First-principles data

[r2SCAN+rVV10 with HSE06 band edges] GeTe(11-20) (R3m)/ZnTe(110) (F-43m) heterojunction (remark: this method missed its lab check): valence band discontinuity ΔEv (positive if higher in GeTe) = 0.66 eV
[r2SCAN + spin-orbit coupling] ungemachite (K3Na8Fe(NO3)2(SO4)6·6H2O): m_orb(Fe) for M ∥ c = 0.016 μ_B, orbital magnetic moment of iron with spins along the a axis = 0.015 μ_B